Simulation summary

| Compound | Space group | Case | Theory | Remark | Result |
|---|---|---|---|---|---|
| zinc-blende SiGe | F-43m | interstitial F, an ordered alloy, charge +1, atom: Si with 1 F at 1.69 Å and 3 Ge at 2.37 Å, 1.7 Å from the defect | PBEsol ΔSCF on r2SCAN geometries | such values missed their lab check; metastable, as the same atoms form a lower defect; one k-point can split like atoms by about 0.3 eV; the frozen core may make Si's shifts 10 to 20% too large | core-level Si 2p binding-energy shift (relative to the perfect crystal) 1.21 eV |
| SiO2 on Si0.75Ge0.25(110) strained to Si | - | Si atom (bonded to 4 O at 1.61 to 1.63 Å; 3.2 Å from the defect's centre; 2.4 Å into the amorphous SiO2 from the interface) at interstitial H (charge -1; at the interface) in a stack | HSE06 ΔSCF | atoms' shifts narrowly missed their lab check; one small model of the interface; the frozen core made Si's shifts 12% too large in test molecules | core-level Si 2p binding-energy shift (relative to the same atom without the defect) -0.50 eV |
| low quartz (silicon(IV) oxide) | - | B at an interstitial site (B(i)), charge +1, atom: Si with 3 O at 1.61 to 1.66 Å and 1 Si at 2.33 Å, 2.4 Å from the defect | HSE06 ΔSCF on r2SCAN geometries | such values missed their lab check; the frozen core may make Si's shifts 10 to 20% too large | core-level Si 2p binding-energy shift (relative to the perfect crystal) 0.10 eV |
| layer of (001)-oriented m-HfO2 with an amorphous SiO2 underlayer | - | Si atom (bonded to 2 O at 1.67 to 2.00 Å and 1 Si at 2.58 Å; 3.3 Å from the defect's centre; 2.6 Å into the amorphous SiO2 from the interface) at interstitial Hf (charge -2; 1.1 Å into the amorphous SiO2 from the interface) in a stack | PBEsol ΔSCF on HSE06 geometries | atoms' shifts narrowly missed their lab check; one small model of the interface; includes a wider rearrangement of the stack; atoms move off their sites; the frozen core made Si's shifts 12% too large in test molecules | core-level Si 2p binding-energy shift (relative to the same atom without the defect) -4.20 eV; initial-state part of the Si 2p shift (relative to the same atom without the defect) -3.26 eV; final-state (screening) part of the Si 2p shift (relative to the same atom without the defect) -0.94 eV |